DFT results

Crystal, System, Functional, Remark, "Dopant or impurity segregation energy, bulk Si substitutional site as zero (negative if trapped) [eV]"
As substituting for Si at the Σ9 (221)[1-10] symmetric tilt grain boundary in diamond-cubic Si, "substituting for Si 1.6 Å from the boundary plane, charge state +1, 1 solute per 1.33 nm²", r2SCAN, not checked against measurements; no finite-size charge correction, 0.00